Calculated properties

Compound  System  Method  Remark  Result
Hf0.5Zr0.5O2 in space group Pca2₁ (No. 29)  clamped to the polar phase's (111) plane at 0% biaxial strain, in its own lowest orientation, one quasi-random Hf16Zr16O64 cell  PBEsol  not checked against measurements  shortest edge of the pseudocubic cell 5.035 Å; middle edge of the pseudocubic cell 5.056 Å; longest edge of the pseudocubic cell 5.241 Å
reaction of [Fe(H2O)6]³⁺ with C6H4N3⁻ in water to give [Fe(C6H5N3)(OH)(H2O)4]²⁺ and H2O  ligand, in any protonation state: benzotriazole  ωB97M-V/SMD//B3LYP-D4 with no outer waters  this method missed its lab check; the method's mean absolute error on like measurements is 8.1 log units  log10 of the binding constant at 25 °C 19.5; standard Gibbs energy of reaction at 25 °C -111.5 kJ/mol